* α-cristobalite SiO2(101) with 4.9 single silanols per nm², band of the antisymmetric Sn-O stretch of OH bonded to Sn (one mode per cell) at the reacting site before the step Sn-O-H* + HfCl4 → Sn-O-HfCl3* + HCl (earlier: SnCl4 binds at O-H and loses Cl as HCl, then H2O replaces the grafted group's Cl with OH, releasing HCl (three times)), 1.6 nm² cell: GGA-PBEsol d_avg of the bonds involved in the stretching mode 1.999 angstrom
* (0001)-oriented wurtzite Al0.86Sc0.14N between short-circuited nitrogen-terminated VN(111) electrodes, 8 cation layers thick, ordered alloy with minority cations in zigzag chains, rock-salt VN strained to match the film, abrupt interfaces, single domain: r2SCAN+rVV10 (remark: not checked against measurements; an electrode reconstructed) P_⊥ (E = 0, mid-film structure, vs. layered hexagonal) 123.6 μC/cm², electric displacement field (D) at the film midplane 124.1 μC/cm², ε_zz at the film center (relative to bulk at the same in-plane lattice) 0.0 %
* the reaction SiH3Cl* → SiH3* + Cl* on Si-terminated C54-TiSi2(111) precovered with 1.7 C6H6 per nm², 1.82 nm² cell: optB88-vdW//rev-vdW-DF2 (remark: the same calculation in rev-vdW-DF2 missed its lab check on clean surfaces' barriers; a pose with a barely broken bond is lower; an adsorbed state may be short-lived; only an estimate, as no saddle converged) transition-state energy relative to the adsorbed reactant 0.21 eV
* GaAs (space group F-43m), Sn on Ga's site at the Ga core of the perfect 60° dislocation, Burgers vector 1/2⟨110⟩, line along ⟨110⟩, glide plane (111), core structure: glide set, with a 5/7 ring and a single period, one defect per 16.0 Å of line: HSE06 on r2SCAN geometries (remark: not checked against measurements) equilibrium charge state q at the dislocation core for E_F = E_VBM + E_g/2 -1 e, equilibrium charge state q in the bulk for E_F = E_VBM + E_g/2 1 e
* Mg at the Σ3 (111)[1-10] symmetric tilt grain boundary in bcc W, substituting for W, 2.87 solute atoms per nm²: LAK + Landauer transport (remark: the same calculation in r2SCAN missed its lab check on pure metals' clean boundaries; the functionals differ widely on the added resistance; may not be converged) segregation-induced change in GB specific resistance 0.21 fΩ m², AR 1.89 fΩ m², average reflection probability R 58.2 %, ballistic Landauer conductance per unit area 0.3083 ×10¹⁵ S/m²
* Mo (molybdenum) (space group Im-3m, no. 229), ordered alloy with selenium at a site fraction x = 1/16 on the molybdenum sublattice, uncharged Mo15Se ordered cell, symmetry Pm-3m, pulled along [100] under uniaxial stress: GGA-PBEsol tensile stress (true) at 13.8% extension 24.0 GPa, tensile stress (true) at 15% extension 22.9 GPa
* HfZrO4 (space group Pc), Sc on Hf's site next to W on Hf's site, an ordered alloy, in its lowest form at each charge: r²SCAN (remark: not checked against measurements) charge-state +1 relaxation volume, Fermi level pinned to the valence band edge -3.7 Å3, V_rel (q = +1, E_F = CBM) -1.6 Å3, strain derivative of the defect formation energy, dE_f/dε, for biaxial tension in the (001) plane, q = +1, E_F at the VBM 56 meV/%, strain coefficient of the formation energy for uniaxial stress along [100], tension positive, charge state q = +1, E_F = VBM -15 meV/%
* monoclinic HfO2 (space group P21/c), Si on Hf's site next to W on Hf's site, net spin 1 μB at charge -1 and 2 μB at charge -2, in a metastable form at charge -1: HSE (remark: may be a broken-symmetry spin state; such energies were too low in their lab check) vertical photoionization energy for electron emission from charge state -2 2.24 eV